Computed values

CaMnN2 in P6_3/mmc, spins ferromagnetic by DFT (PBEsol) (remark: doubtful: it includes the strain energy of another functional's geometry) → E_f -0.73 eV atom⁻¹
SrAl2SnO6 in I-42m, at 4 GPa by DFT (PBEsol) → hole effective mass (harmonic mean over directions) 1.155 m0
MgZn3SnO6 in R3m, +0.5% uniaxial strain along [1-100] by DFT (PBE) → strain-induced change in total energy 0.095 meV per atom, applied uniaxial stress (σ > 0 for tension) 0.577 GPa
ZnSnS3 in R3c by LAK (remark: doubtful: it includes the strain energy of another functional's geometry) → E_f -0.56 eV atom⁻¹